Crystal; Symmetry; System; Method; Remark; Result
cubic MnNiSn; F4̄3m; -; DFT-HSE06; -; "density of electronic states g(E) within roughly 0.2 eV on either side of the Fermi level 0.473 states/eV per atom; spin polarization ratio near the Fermi energy -21.11 %; largest on-site spin moment 4.234 Bohr magnetons"
tetragonal Ti₄PtZn; P4/mmm; -; WC; -; density of electronic states g(E) within roughly 0.2 eV on either side of the Fermi level 0.736 states/eV per atom
orthorhombic IrPdGe₂; Pmn2₁; (100) slab, d_slab = 10.9 Å; DFT-r2SCAN; -; density of electronic states g(E) within roughly 0.2 eV on either side of the Fermi level 0.327 states/eV per atom
tetragonal CaCoNiGe₂; I4̄m2; (100) slab, d_slab = 5.9 Å; DFT-PBEsol; -; "density of electronic states g(E) within roughly 0.2 eV on either side of the Fermi level 0.700 states/eV per atom; spin polarization ratio near the Fermi energy -1.29 %; largest on-site spin moment 0.062 Bohr magnetons"
trigonal UCu₂P₂; P3̄m1; (112̄0) slab, d_slab = 3.8 Å; DFT-PBEsol; doubtful; "density of electronic states g(E) within roughly 0.2 eV on either side of the Fermi level 1.367 states/eV per atom; spin polarization ratio near the Fermi energy 93.55 %"
tetragonal BaPd₂Sb₂; P4/nmm; (100) slab, d_slab = 9.4 Å; DFT-PBEsol; -; density of electronic states g(E) within roughly 0.2 eV on either side of the Fermi level 0.533 states/eV per atom
tetragonal La₂ScGe₂; P4/mbm; (100) slab, d_slab = 7.5 Å; HISS+SOC; -; density of electronic states g(E) within roughly 0.2 eV on either side of the Fermi level 0.911 states/eV per atom
rhombohedral Ni₃Ag₃Sn₂; R3̄m; (112̄0) slab, d_slab = 6.5 Å; DFT-r2SCAN; doubtful; density of electronic states g(E) within roughly 0.2 eV on either side of the Fermi level 0.482 states/eV per atom
tetragonal NbRh; P4/mmm; (101) slab, d_slab = 4.6 Å; TM; doubtful: the cells may differ in a second way, such as a distortion that only some of them made, so their differences needn't come from the stated change; density of electronic states g(E) within roughly 0.2 eV on either side of the Fermi level 1.300 states/eV per atom
orthorhombic Ti₅Ru₆Al; Immm; (001) slab, d_slab = 6.4 Å; r2SCAN+SOC; -; density of electronic states g(E) within roughly 0.2 eV on either side of the Fermi level 0.711 states/eV per atom
WNiSi; -; (001) film, about 10 Å thick (on the ordered crystal's own axes), with Co for the outermost W; DFT (LDA); -; "density of electronic states g(E) within roughly 0.2 eV on either side of the Fermi level 0.896 states/eV per atom; largest on-site spin moment 0.004 Bohr magnetons"
La2Pd6Zn; P-3m1; -; DFT-r2SCAN; -; density of electronic states g(E) within roughly 0.2 eV on either side of the Fermi level 0.244 states/eV per atom